Computed values

Formula	System	Functional	Remark	H dissociation energy to an interstitial site 2.8 Å into a-Al2SiO5, EF at the GaN VBM (positive if bound) [eV]	Eb,H (positive if bound) w.r.t. interstitial H 2.8 Å into amorphous Al2SiO5 at EF = GaN mid-gap [eV]
O vacancy plus H close to the interface between Al2SiO5 and the (0001) face of GaN	1.1 Å into the amorphous Al2SiO5 from interface 2, the N face, (000-1), of GaN against Al2SiO5	r2SCAN	one site in one model; a lower structure may be missing; the passivant doesn't stay bonded at the defect; includes a wider rearrangement of the stack; its depth differs with its charge; not checked against measurements	-0.11	-0.11